a-InGaZnO4 model prepared by cooling at 3 K/ps, In atom (with a share of the trapped electrons; neighbours O at 2.13, 2.14, 2.16, 2.32 and 2.38 Å; nearest metal In at 2.95 Å; 2.51 Å from the defect) at interstitial H (charge -1; as a hydroxyl; nearest metals In at 2.5 Å, Zn at 2.6 Å, In at 2.6 Å, Ga at 2.8 Å and Zn at 2.8 Å) by r²SCAN ΔSCF (remark: not checked against measurements; a learned potential made the glass; it may ionize in a larger cell; metals trap two of the electrons, and in HSE06 such forms are almost never as stable as charge +1; without the cell's charged background, about 0.2 eV higher per unit of positive charge) => In 3d core-level shift (CLS) from the mean In binding energy in the pristine film -0.28 eV
B20 CoSi, Ge_Si center by r²SCAN (remark: a doubtful electronic state; not checked against measurements) => lowest principal value of the force dipole tensor (positive when it dilates the crystal) 4.0 eV, intermediate eigenvalue of the elastic dipole tensor (positive for lattice expansion) 4.0 eV, largest principal value of the elastic dipole tensor (positive for lattice expansion) 4.9 eV
an adlayer of Al(CH3) on W(110), 1.14 nm² cell by r²SCAN+rVV10//rev-vdW-DF2 (remark: not checked against measurements; a forced packing, past saturation) => average formation energy per adsorbate with respect to solid Al, CH4 gas and H2 gas, 11.4 adsorbates/nm² -0.59 eV, average formation energy per adsorbate with respect to solid Al, CH4 gas and H2 gas, 12.3 adsorbates/nm² -0.31 eV
densified amorphous SiO2, one H2O molecule, at one cell's lowest site, centred 2.16 Å from the nearest atom of the undisturbed glass, closest contact H to O 1.71 Å, at rest by r²SCAN+rVV10 (remark: the glass is a bond-switching model) => harmonic wavenumber ν̃ of the highest-frequency guest mode in a rigid glass matrix 3580 cm⁻¹, harmonic wavenumber ν̃ of the 2nd highest guest mode in a rigid glass matrix 3350 cm⁻¹, 3rd highest harmonic frequency from the guest-only partial Hessian 1630 cm⁻¹, ω_harm of the guest (4th highest mode, fixed host) 940 cm⁻¹, ω_harm of the guest (5th highest mode, fixed host) 770 cm⁻¹, ω_harm of the guest (6th highest mode, fixed host) 560 cm⁻¹
amorphous In-Zn oxide (In:Zn = 1:2), Zn atom (neighbours O at 1.98, 1.99, 2.03, 2.07 and 2.20 Å; nearest metal Zn at 2.78 Å; 4.38 Å from the defect) at interstitial H (charge 0; as H on metal; nearest metals Zn at 1.7 Å, Zn at 1.8 Å, Zn at 2.5 Å, Zn at 3.1 Å and In at 3.3 Å) by HSE06 on r²SCAN geometries (remark: a learned potential made the glass; the structure isn't a minimum in HSE06; this form is never the stable one in HSE06) => s contribution to the local spin moment in the PAW sphere -0.003 electrons, np↑ − np↓ within the atomic PAW sphere 0.004 electrons, local d spin magnetization in the PAW sphere 0.017 electrons
hydroxylated (0001) surface of α-Al2O3 with a bridging OH density of 15.3 nm⁻², Cl atom (in Cl3Ti; bonded to Ti; accepting an H bond from O; Cl-Ti 2.34 Å) of the adsorbed product of the step O-H* + TiCl4 → O-TiCl3* + HCl, adsorbed at an areal density of 0.73/nm² by r²SCAN+rVV10 (remark: the product may have lower forms) => H···A hydrogen-bond length (accepted from O) 2.31 Å, height z (z = 0 at the top heavy atom of the adsorbate-free surface) 2.6 Å
Ti + Tc system (two neutral atoms in free space), head-on impact, CM-frame energies, lowest electronic state obtained by scalar-relativistic ωB97M-V (remark: not checked against measurements) => distance of closest approach r0 at E = 1 eV 1.521 Å, distance of closest approach r0 at E = 3 eV 1.467 Å, distance of closest approach r0 at E = 10 eV 1.357 Å, distance of closest approach r0 at E = 30 eV 1.206 Å, distance of closest approach r0 at E = 100 eV 0.996 Å, distance of closest approach r0 at E = 300 eV 0.797 Å
aqueous Si-Br bond hydrolysis in the halogen-etched Si model cluster SiH2(SiH3)-Br, extra explicit H2O: 3, medium: pure water, mechanism: associative by ωB97M-V/C-PCM//B3LYP-D4 (remark: this method missed its lab check) => Gibbs free energy of association of the separated reactants into the reactant complex at 25 °C 28.2 kJ mol⁻¹, ΔG(separated reactants → intermediate adduct) at 25 °C 4.9 kJ mol⁻¹, Gibbs free energy of the product complex relative to the separated reactants at 25 °C -10.4 kJ mol⁻¹
V + Ni system (two neutral atoms in free space), lowest-energy state found, classical scattering from the repulsive branch, as a function of c.m. collision energy by scalar-relativistic CCSD(T) (remark: not checked against measurements; less sure, as one determinant describes the pair poorly) => diffusion cross section at 100 eV 3.00 Å², diffusion cross section at 300 eV 1.87 Å², diffusion cross section at 1000 eV 1.01 Å², diffusion cross section at 3000 eV 0.531 Å²
pristine Mo(110), reaction C2H3O* + H2O → C2H4O + OH* at a full inhibitor layer of acetic acid (bound by AcOH → C2H3O* + O* + ½ H2; 3.9 per nm²), 1.54 nm² periodic slab, gas held at 10 Pa by transition-state theory on optB88-vdW//r²SCAN+rVV10 (remark: r2SCAN+rVV10 missed its lab check on layers' densities and losses; the loss may only thin the layer) => base-10 logarithm of the per-site net rate in s⁻¹ at 150 °C, assuming no competing reactions -4.6, base-10 logarithm of the per-site net rate in s⁻¹ at 250 °C, assuming no competing reactions -3.8, base-10 logarithm of the per-site net rate in s⁻¹ at 350 °C, assuming no competing reactions -3.3, base-10 logarithm of the per-site net rate in s⁻¹ at 450 °C, assuming no competing reactions -2.8
4H polytype of SiC (P6₃mc) with tin substituted for 6.25% of its silicon atoms (3.0×10²¹ dopants per cm³), uncharged dopants in a regular array, each on a hexagonal site next to 4 carbon atoms, r2SCAN lattice as before doping, 3m symmetry at the dopant, SOC ignored by LAK on r²SCAN geometries (remark: not checked against measurements; another form is close in energy, and other methods may prefer it) => shift with doping of the lowest-lying state of the split conduction band minimum (CBM) -0.099 eV, spectral weight of the lowest level of the split conduction band edge 24 %, energy shift on doping of the second-lowest component of the split conduction band minimum 0.049 eV, spectral weight of the second-lowest level of the split conduction band edge 48 %, ΔE on doping (3rd-lowest sublevel of the split CB edge) 0.219 eV, spectral weight of the third-lowest level into which the conduction band edge splits 15 %
freestanding (001)-oriented tetragonal HfO2 (P42/nmc) thin film with a thickness of 6 cation layers, indices for (a, b, c) = (3.6, 3.6, 5.2) Å, substitutional NH on O sites, 2 per 25 Å² on each side by HSE06 on r²SCAN+rVV10 geometries (remark: not checked against measurements) => ΔE_bulk of the parent phase relative to the m-phase (P21/c) 154.7 meV per cation
the gas-phase dissociative electron attachment e⁻ + GaHFCl → GaHCl + F⁻ by r²SCAN-D4//ωB97X-D3(BJ) (remark: not checked against measurements) => thermochemical threshold Eth(0 K) 2.08 eV
vacancy-compensated La-doped Pca2₁ HfO2, La on 18.8% of cation sites and vacancies on 4.69% of O sites, zero stress, single Hf26La6O61 SQS, single domain, axis 1 ∥ long axis, axis 3 ∥ P (fluorite reference) by GGA-PBEsol (remark: not checked against measurements; the polar phase is strongly distorted) => piezoelectric tensor component e33 -0.80 C m⁻², piezoelectric tensor component e31 -0.90 C m⁻², piezoelectric tensor component e32 -0.62 C m⁻², piezoelectric tensor component e15 0.05 C m⁻², piezoelectric tensor component e24 0.39 C m⁻²
monoclinic ZrO2 [P21/c], Mo on Zr's site, net spin 1 μB at charge +1 and 2 μB at charge 0 by HISS + one-dimensional multiphonon theory with HSE06 coupling (remark: other routes probably dominate; such values missed their lab check badly, and real capture can be far faster) => electron trapping cross-section at room temperature, direct multiphonon mechanism, trap charge +1 before capture 5.2e-22 cm²
vacant O site near the junction of HfO2 with the (001) surface of Si, 0.3 Å into the amorphous HfO2 from interface 1, the upper (001) face of Si against HfO2, total charge 0, reaction: among the atoms of the O vacancy + H2, a step that breaks Si-H, Si-H and O-Hf and forms Si-H and Si-H by HSE (remark: one path at one site in one model; not checked against measurements) => energy of the initial state with respect to the neutral site plus free H2 0.23 eV, final-state energy on the reaction path, measured from the unreacted neutral site and isolated H2 0.55 eV
zinc-blende SiGe, Cu_Si center, an ordered alloy, charge 0, spin 1/2, about Cs symmetry, nucleus: Ge with 1 Cu at 2.33 Å and 3 Si at 2.38 to 2.41 Å, 3.85 Å from the atom with the most spin by HSE (remark: not the lowest state that a search found; not HSE06's ground state; probably depends on the cell's size; a mean over unlike nuclei or directions; sensitive to the k-mesh; rough, as it's sensitive to the k-mesh; the isotropic part lacks core polarization) => smallest-magnitude principal value of the ⁷³Ge hyperfine tensor -23.0 MHz, ⁷³Ge principal hyperfine coupling constant of intermediate magnitude -23.4 MHz, ⁷³Ge A-tensor eigenvalue of largest magnitude -37.9 MHz
GaN(10-10) with 1 ML of OH on Ga and 1 ML of H on N (1 ML = one per top-layer atom of that element), surface Ga atom (bonded to O and 3 N; 1.7 Å below the surface's top heavy atom; one of 6 alike) by HSE06 ΔSCF on r²SCAN+rVV10 geometries (remark: its lab check passed, but had no case like this) => gallium 2p3/2 core-electron binding energy shift (ΔCEBE) from the same level in the substrate 0.13 eV
C out-diffusion at the Ir(111) surface, 1.7 C/nm², most stable site at 2.15–4.3 Å depth → most stable site at depth ≤ 2.15 Å by rev-vdW-DF2 => ZPE-uncorrected overall barrier 2.33 eV, zero-point vibrational energy (ZPVE) correction to the barrier height 0 eV, frequency prefactor evaluated at 300 °C 6.9e+12 s⁻¹
H + Co system (two neutral atoms in free space), lowest-energy electronic solution found, vs. two non-interacting atoms by scalar-relativistic CCSD(T) (remark: not checked against measurements) => interaction potential at an internuclear distance of 0.6 Å 31.42 eV, interaction potential at an internuclear distance of 0.7 Å 17.29 eV, interaction potential at an internuclear distance of 0.8 Å 9.339 eV, interaction potential at an internuclear distance of 0.9 Å 4.950 eV, interaction potential at an internuclear distance of 1 Å 1.882 eV, interaction potential at an internuclear distance of 1.2 Å -0.944 eV
Si(110) with a single hydrogen atom chemisorbed on each first-layer silicon atom, etch step (*Si)(*SiH)2SiH + H2O(g) + H2O(g) → (*Si)(*SiH)SiH(OH) + *SiH2 + H2O(g) (H2O breaking the Si-Si chain bond, with a second H2O as the proton's relay), simulation cell of 1.25 nm² by transition-state theory on r²SCAN+rVV10 (remark: this method missed its lab check on barriers; a lower path may exist) => log10 of the rate constant in s⁻¹ for passage from the adsorbed state through the TS at 25 °C -21.4, log10 of the rate constant in s⁻¹ for passage from the adsorbed state through the TS at 250 °C -8.5, log10 of the rate constant in s⁻¹ for passage from the adsorbed state through the TS at 600 °C -1.7
reaction HCl* → Cl* + H* on Si-terminated CoSi2(111) precovered with 8.1 Cl per nm², in-plane cell area 1.12 nm² by harmonic transition-state theory on RPBE//rev-vdW-DF2 (remark: the barrier may be too high, as the path starts above the reactants' lowest state; the surface itself rearranges) => log10 of the unblocked reaction probability per gas-surface encounter at 300 °C (no blocking by the layer) -25.3
Si3N4 on (111)-oriented Si, Si atom (bonded to 4 N at 1.65 to 1.88 Å; 1.6 Å from the defect's centre; 1.5 Å into the amorphous Si3N4 from the interface) at an N dangling bond (backed by two Si) (charge -1; 0.8 Å into the amorphous Si3N4 from the interface) in a stack by PBEsol ΔSCF on HSE06 geometries (remark: atoms' shifts narrowly missed their lab check; one small model of the interface; the frozen core made Si's shifts 12% too large in test molecules; includes this model's interface dipole) => Si 2p XPS chemical shift from the mean binding energy inside the defect-free silicon 1.51 eV, silicon 2p chemical shift excluding final-state screening, referred to the average photoemission line inside the Si without the defect 0.54 eV, core-hole relaxation contribution to the Si 2p photoelectron binding-energy shift, with zero at the mean line inside the defect-free silicon 0.97 eV
ferroelectric orthorhombic (Pca2_1) HfO2 with 1.56% uncompensated oxygen vacancies (per O site), (001) film at +2% biaxial strain, Hf32O63 cell, uniform polarization reversal through the tetragonal structure by r²SCAN (remark: not checked against measurements; the tetragonal structure is no minimum here, so the path may pass by others) => ΔE between final and initial polarization states, E_final − E_initial, with dopants kept on their original sites 0.0 meV per formula unit, ½ΔP on switching, c-axis component 44.8 μC cm⁻²